Calculated properties

| Crystal | Space group | System | Theory | Remark | Maximum zone-center phonon frequency (no LO-TO splitting) [1/cm] |
|---|---|---|---|---|---|
| In2Ga2BSb5 | I-4m2 | - | MACE-MPA-0 (machine-learned potential) | without LO-TO splitting | 373 |
| TiK2TeO6 | Fm-3m | - | PBEsol | without LO-TO splitting | 809 |
| RhPt5 | C2/m | - | r2SCAN | without LO-TO splitting | 207 |
| orthorhombic SnSe | Pnma | - | optB88-vdW | without LO-TO splitting | 173 |
| ZnBr3 | C2 | at the lattice parameters of CdBr3 | r2SCAN | doubtful: it relaxed to a cell whose proportions differ from the given one's by over 8%; without LO-TO splitting | 216 |
| CdRbP | P63/mmc | - | HSE06 | without LO-TO splitting | 271 |
| CaY2Ru | P4/mmm | - | PET-OMat-S (machine-learned potential) | without LO-TO splitting | 181 |
| Cd3LiRbO4 | Cm | - | PBEsol | without LO-TO splitting | 502 |